Al<sub>2</sub>AsP (P-4m2), shear strain of +1.5% between the [100] and [001] directions by GGA-PBE -> min. optical phonon freq. at Γ (imag. as negative) 121.0 cm^-1, average high-frequency dielectric constant 8.803, n<sub>∞</sub> (orientational average) 2.967
GaInSb<sub>2</sub> (P3m1) by PET-OMat-S (machine-learned potential) -> min. optical phonon freq. at Γ (imag. as negative) 32.11 cm^-1
Cd<sub>3</sub>S<sub>2</sub>Se (P3m1), -2% (0001) biaxial strain by Stillinger-Weber (force field) -> min. optical phonon freq. at Γ (imag. as negative) 70.55 cm^-1
Ba2ZrTiO6 (Fm-3m), -2% biaxial strain in the (001) plane by r²SCAN -> min. optical phonon freq. at Γ (imag. as negative) -58.58 cm^-1
wurtzite AlAs (P6<sub>3</sub>mc) by GFN1-xTB (tight binding) -> min. optical phonon freq. at Γ (imag. as negative) 38.37 cm^-1
AlGa<sub>3</sub>NSb<sub>3</sub> (P3m1) by SevenNet-l3i5 (machine-learned potential) -> min. optical phonon freq. at Γ (imag. as negative) -160.5 cm^-1
hcp Al, shear strain of +4.5% between the [1-100] and [11-20] directions by PET-OMAD-S (machine-learned potential) -> min. optical phonon freq. at Γ (imag. as negative) 146.5 cm^-1
CHfW (P3m1) by PET-OMat-S (machine-learned potential) -> min. optical phonon freq. at Γ (imag. as negative) 119.2 cm^-1